Computed values

1. the second intermediate in the aqueous cleavage of the Si-O bond of Si(OH)F2-OSi(OH)3 (a cluster model of SiO2) by acid hydrolysis with H3O⁺, 3 further explicit waters, etchant at 1 mol/L, associative path; at this point: adduct: B3LYP-D4/C-PCM silicon–oxygen separation along the bond to the leaving group 1.842 angstrom
2. Pd [Fm-3m], inclusion of four hexagonally stacked layers on (111), both faces together: LDA on r²SCAN geometries (remark: not checked against measurements) planar fault energy 387 mJ/m²
3. short-circuited W(110)/Hf0.5Zr0.5O2(001)/W(110) capacitor with a polar Pca2_1 film, 8 cation layers, chemically ordered alloy, +1% biaxial epitaxial strain, body-centered cubic W strained into lattice match with the film, sharp-interface monodomain model, P relative to Fm-3m fluorite: RPBE on r²SCAN+rVV10 geometries (remark: not checked against measurements) normal component of the electric field within the film (negative if directed against the polarisation) 1.6 MV/cm
4. HfZrO4 [Pc], F on O's site next to a vacancy of O, polar orthorhombic phase, Hf and Zr in alternate (001) planes, charge -3, on the O site with 2 Hf at 2.04 to 2.13 Å and 1 Zr at 2.17 Å and the O site with 2 Zr at 2.04 to 2.16 Å and 1 Hf at 2.13 Å, atom: F with 1 Hf at 2.14 Å, 2 Zr at 2.23 to 2.27 Å and 6 O at 2.51 to 2.77 Å, part of the defect: r²SCAN ΔSCF (remark: such values missed their lab check, which had only other elements) F 1s core-level shift with respect to F_O in the +1 charge state -1.00 eV, initial-state term of ΔEB(F 1s) (reference: F on the O site, defect charge +1) -0.86 eV, final-state component of the F 1s CLS (vs. F_O with q = +1) -0.14 eV
5. amorphous In-Ga-Zn oxide (In:Ga:Zn = 1:2:1), Ga atom (bonded to 4 O; 3.41 Å from the defect) at an O vacancy (charge +2; the missing O was bonded to 3 Ga; nearest metals Ga at 2.5 Å, Ga at 2.7 Å, Ga at 3.3 Å, Zn at 3.3 Å and Zn at 3.4 Å): r2SCAN (remark: such values missed their lab check; a learned potential made the glass; includes a lasting rearrangement of the glass) quadrupole interaction constant C_Q of the ⁷¹Ga nucleus -21.7 MHz, quadrupolar asymmetry parameter ηQ 0.40
6. the gas-phase dissociative ionization e⁻ + Fe(allyl) → Fe⁺ + allyl + 2 e⁻: ωB97M-V//ωB97X-D3(BJ) (remark: not checked against measurements; a ground state's spin is unsure) thermochemical reaction threshold ΔE(0 K) 9.16 eV
7. amorphous Al2O3 surface bearing 7.2 OH groups per nm², reaction O-H* + MoF6 → O-MoF5* + HF at a full inhibitor layer of ethanol (bound by EtOH + OH* → C2H5O* + H2O; 5.4 per nm²), less one molecule per cell,, supercell area 1.11 nm², p_gas = 10 Pa: transition-state theory on r²SCAN+rVV10 (remark: not checked against measurements; one patch of a glass that a learned potential made; the slab has a lower form; with estimated vibrations) lg(A/s⁻¹) for the forward reaction of the adsorbed reactant, T = 400 °C 13.2, decadic logarithm of the rate coefficient in s⁻¹ for reaction out of the adsorbed state at 400 °C 4.4
8. CCHCHO* + O* -> CCHCO* + OH* on Ir (111): optB88-vdW//rev-vdW-DF2 (remark: not checked against measurements) ΔrE for separately adsorbed species 0.22 eV
9. amorphous Ga2O3, Ga atom (neighbours O at 1.82, 1.82, 1.89 and 1.92 Å; nearest metal Ga at 2.87 Å; 3.89 Å from the defect) at an O vacancy (charge +1; the missing O was bonded to 3 Ga; nearest metals Ga at 1.9 Å, Ga at 2.0 Å, Ga at 2.2 Å, Ga at 3.1 Å and Ga at 3.3 Å): HSE06 on r²SCAN geometries (remark: not checked against measurements; a learned potential made the glass; this method's Ga and In couplings were 30 to 70% too small in two measured radicals; the isotropic part lacks core polarization; this form is never the stable one in HSE06) isotropic hyperfine parameter for ⁶⁹Ga 61.8 MHz, smallest-magnitude principal value of the ⁶⁹Ga hyperfine tensor 59.6 MHz, principal value of A(⁶⁹Ga) with the second-largest magnitude 60.0 MHz, ⁶⁹Ga hyperfine coupling Azz (largest-magnitude principal value) 66.0 MHz
10. a free-standing (112) film of 8 cation layers cut from tetragonal (P42/nmc) HfO2, indexed on a 3.6 × 3.6 × 5.2 Å cell, in-plane lattice relaxed, with areas as cut, bare: r²SCAN+rVV10 (remark: not checked against measurements; the film left that phase as it relaxed, and what it became depends on the search) bond length averaged over cation layer 1 as counted from each of the two surfaces 2.106 angstrom, bond length averaged over cation layer 2 as counted from each of the two surfaces 2.120 angstrom, bond length averaged over cation layer 3 as counted from each of the two surfaces 2.134 angstrom, bond length averaged over cation layer 4 as counted from each of the two surfaces 2.124 angstrom
11. amorphous In-Ga-Zn oxide (In:Ga:Zn = 4:2:3), O atom (bonded to 1 In and 2 Zn; 3.11 Å from the defect) at interstitial H (charge -1; as H on metal; nearest metals In at 1.9 Å, In at 1.9 Å, Zn at 3.5 Å, Zn at 3.5 Å and In at 3.6 Å): LAK on r²SCAN geometries (remark: such values missed their lab check; a learned potential made the glass; usually not the lowest form at this charge; includes a lasting rearrangement of the glass) ¹⁷O quadrupole coupling constant (C_Q) 5.41 MHz
12. rutile-structured TiO2 with 1 magnesium substituted for titanium and 1 missing oxygen atom per 8 formula units, lowest-energy configuration found, (110) film coherently strained to MoO2, space group P1: DD-PBE0 on r²SCAN+rVV10 geometries (remark: not checked against measurements; for one orientation of the dopants) computed band gap Eg 4.03 eV